Computed values

Q: What does r²SCAN+U give for TbNiNpO6 in P-31c?
A: The energy offset ΔE to the next same-spin valence band is 0.07 eV.

Q: What does r²SCAN+rVV10 give for Gd(OH)2Br in P21/m?
A: The energy offset ΔE to the next same-spin valence band is 0.07 eV.

Task: estimate the r²SCAN+rVV10 result for monoclinic Cl7RuTl3 in Cm, no. 8.
Answer: energy offset ΔE to the next same-spin valence band 0.26 eV